Calculated properties

Crystal; Space group; System; Theory; Remark; Result
AgP3; Pm-3m; -; LDA; doubtful; "density of states within about 0.2 eV of the Fermi level 0.495 states/eV per atom; mean Fermi velocity 7.645 10⁵ m/s"
PtCu3; Pm-3m, No. 221; at the lattice parameters of PtNi3; LDA; -; density of states within about 0.2 eV of the Fermi level 0.452 states/eV per atom
FeGa2Se4; P-42m, No. 111; -; PBEsol; not the ground state; "density of states within about 0.2 eV of the Fermi level 0.316 states/eV per atom; spin polarisation near the Fermi level -98.96 %; largest spin moment on one atom 3.072 μB"
MoReS4; -; sheet; WC; -; density of states within about 0.2 eV of the Fermi level 0.606 states/eV per atom
MnTe; P63/mmc, No. 194; -; PBE; doubtful; density of states within about 0.2 eV of the Fermi level 0.317 states/eV per atom
Hg4S2SeTe; Pmmm, No. 47; -; r2SCAN; doubtful; density of states within about 0.2 eV of the Fermi level 0.392 states/eV per atom
BaPt5; P6/mmm; -; r2SCAN; -; density of states within about 0.2 eV of the Fermi level 0.569 states/eV per atom
Nb4C2PS; P-6m2; +2.4% biaxial strain in the (0001) plane, other dimensions held; PW91; -; density of states within about 0.2 eV of the Fermi level 0.418 states/eV per atom